Computed values

PBEsol+DMFT run on VHf2C3 (P-3m1), (10-10) face, slab thickness = 5.5 Å finished: long-time d-shell moment in the paramagnet (maximum over sites) = 0.095 μB, max. instantaneous d moment = 1.717 μB, quasiparticle mass renormalization = 1.093
PBEsol+DMFT run on Al6Ni3Co2Rh (Amm2), neutral cobalt antisite on the aluminum site (CoAl) (next to 6 Al, 4 Co, 2 Ni and 2 Rh), supercell of 24 atoms finished: long-time d-shell moment in the paramagnet (maximum over sites) = 1.701 μB, max. instantaneous d moment = 1.911 μB
PBEsol+DMFT run on zinc-blende BeS, substitutional rhodium impurity at the beryllium site (RhBe), 1-in-27 replacement finished: long-time d-shell moment in the paramagnet (maximum over sites) = 2.104 μB, max. instantaneous d moment = 2.251 μB
PBEsol+DMFT run on NiCuK2F6 (I4/mmm), substitutional lead impurity at the copper site (PbCu), 1-in-4 replacement finished: long-time d-shell moment in the paramagnet (maximum over sites) = 1.920 μB, max. instantaneous d moment = 1.940 μB
PBEsol+DMFT run on Mn4VHf (F-43m) finished: long-time d-shell moment in the paramagnet (maximum over sites) = 0.635 μB, max. instantaneous d moment = 2.090 μB
PBEsol+DMFT run on Co4IrNb (F-43m), substitutional manganese impurity at the cobalt site (MnCo), 1-in-16 replacement finished: long-time d-shell moment in the paramagnet (maximum over sites) = 2.525 μB, max. instantaneous d moment = 2.996 μB
PBEsol+DMFT run on TiV2MoN4 (P3m1), W substituting for Mo, 1 in 4 finished: long-time d-shell moment in the paramagnet (maximum over sites) = 0.268 μB, max. instantaneous d moment = 1.782 μB
PBEsol+DMFT run on Co6Fe3Y2Lu (R-3m) finished: long-time d-shell moment in the paramagnet (maximum over sites) = 1.993 μB, max. instantaneous d moment = 2.427 μB
PBEsol+DMFT run on Au3V (P63/mmc), (0001) face, slab thickness = 4.6 Å (remark: not the ground state) finished: long-time d-shell moment in the paramagnet (maximum over sites) = 3.334 μB, max. instantaneous d moment = 3.472 μB
PBEsol+DMFT run on Mn3Pt12Ga (P4/mmm), Ir substituting for Pt (site 3 of 5), 4.17% Ir finished: long-time d-shell moment in the paramagnet (maximum over sites) = 3.859 μB, max. instantaneous d moment = 3.975 μB
PBEsol+DMFT run on 1T-PtS2, substitutional cobalt impurity at the platinum site (CoPt), 16.7% Co doping finished: long-time d-shell moment in the paramagnet (maximum over sites) = 0.081 μB, max. instantaneous d moment = 1.296 μB
PBEsol+DMFT run on LiFe3C (Pm-3m) finished: long-time d-shell moment in the paramagnet (maximum over sites) = 1.232 μB, max. instantaneous d moment = 2.068 μB, quasiparticle mass renormalization = 3.301
PBEsol+DMFT run on Ir2Cr (P-62m), (10-10) face, slab thickness = 12.4 Å finished: long-time d-shell moment in the paramagnet (maximum over sites) = 2.879 μB, max. instantaneous d moment = 3.326 μB
PBEsol+DMFT run on FeRu3La2 (R-3m) finished: long-time d-shell moment in the paramagnet (maximum over sites) = 2.204 μB, max. instantaneous d moment = 2.579 μB
PBEsol+DMFT run on InPd6Mn (P4/mmm) finished: long-time d-shell moment in the paramagnet (maximum over sites) = 4.110 μB, max. instantaneous d moment = 4.193 μB
PBEsol+DMFT run on monoclinic FeAsO4 (remark: not the ground state) finished: long-time d-shell moment in the paramagnet (maximum over sites) = 4.704 μB, max. instantaneous d moment = 4.732 μB
PBEsol+DMFT run on Sn2MnBa3O9 (P-3m1), substitutional niobium impurity at the tin site (NbSn), 1-in-4 replacement finished: long-time d-shell moment in the paramagnet (maximum over sites) = 3.797 μB, max. instantaneous d moment = 3.912 μB
PBEsol+DMFT run on ZnMn3C (Pm-3m), substitutional phosphorus impurity at the carbon site (PC), 25% P doping finished: long-time d-shell moment in the paramagnet (maximum over sites) = 1.986 μB, max. instantaneous d moment = 2.660 μB
PBEsol+DMFT run on Nb3Au (Pm-3n), Zr substituting for Au, 25% Zr finished: long-time d-shell moment in the paramagnet (maximum over sites) = 0.144 μB, max. instantaneous d moment = 1.755 μB
PBEsol+DMFT run on Cu4TiMg (P4/mmm) finished: long-time d-shell moment in the paramagnet (maximum over sites) = 0.405 μB, max. instantaneous d moment = 1.695 μB
PBEsol+DMFT run on Ir3MnLa2 (R-3m), substitutional platinum impurity at the iridium site (PtIr), 1-in-12 replacement finished: long-time d-shell moment in the paramagnet (maximum over sites) = 3.431 μB, max. instantaneous d moment = 3.629 μB
PBEsol+DMFT run on TaNb4VN6 (R3), Ti substituting for V, 1 in 4 finished: long-time d-shell moment in the paramagnet (maximum over sites) = 0.146 μB, max. instantaneous d moment = 1.674 μB
PBEsol+DMFT run on Co9GdSi2 (I41/amd), substitutional iron impurity at the cobalt site (FeCo) (12-fold site), 1-in-18 replacement finished: long-time d-shell moment in the paramagnet (maximum over sites) = 1.846 μB, max. instantaneous d moment = 2.326 μB
PBEsol+DMFT run on Mn2Ge (P63/mmc), substitutional iron impurity at the germanium site (FeGe), 1-in-12 replacement finished: long-time d-shell moment in the paramagnet (maximum over sites) = 3.319 μB, max. instantaneous d moment = 3.525 μB
PBEsol+DMFT run on C15 Co2Ti (Fd-3m), substitutional rhenium impurity at the titanium site (ReTi), 25% Re doping finished: long-time d-shell moment in the paramagnet (maximum over sites) = 0.290 μB, max. instantaneous d moment = 1.623 μB
PBEsol+DMFT run on TiSiO4 (F-43m) finished: long-time d-shell moment in the paramagnet (maximum over sites) = 0.051 μB, max. instantaneous d moment = 1.200 μB
PBEsol+DMFT run on V3Ga2, (100) film, about 10 Å thick finished: long-time d-shell moment in the paramagnet (maximum over sites) = 0.760 μB, max. instantaneous d moment = 2.183 μB, quasiparticle mass renormalization = 1.487
PBEsol+DMFT run on rutile VO2 (P42/mnm) finished: long-time d-shell moment in the paramagnet (maximum over sites) = 0.642 μB, max. instantaneous d moment = 1.573 μB
PBEsol+DMFT run on PdNi5 (P-62m), (10-10) surface, 7.5 Å film finished: long-time d-shell moment in the paramagnet (maximum over sites) = 0.800 μB, max. instantaneous d moment = 1.042 μB, quasiparticle mass renormalization = 2.923
PBEsol+DMFT run on B2 FeCo (Pm-3m) finished: long-time d-shell moment in the paramagnet (maximum over sites) = 2.416 μB, max. instantaneous d moment = 2.681 μB
PBEsol+DMFT run on Co2B (I4/mcm), substitutional vanadium impurity at the cobalt site, 6.25% V doping finished: long-time d-shell moment in the paramagnet (maximum over sites) = 0.549 μB, max. instantaneous d moment = 1.807 μB
PBEsol+DMFT run on NiIrBaAs2 (I-4m2) finished: long-time d-shell moment in the paramagnet (maximum over sites) = 0.154 μB, max. instantaneous d moment = 1.006 μB, quasiparticle mass renormalization = 1.175